Compound	Space group	Theory	Cell volume per atom [Å³/atom]
Tl₂La₄O	I4/mmm, tetragonal	MACE-MPA-0 (machine-learned potential)	30